compound; system; theory; bond length F-N (at the defect) [Å]; bond length Mg-F (at the defect) [Å]; net spin moment [μB]
hexagonal gallium nitride; Mg-on-Ga substitution complexed with the F interstitial, q = 0, point group Cs; r²SCAN; 1.502; 1.861; 0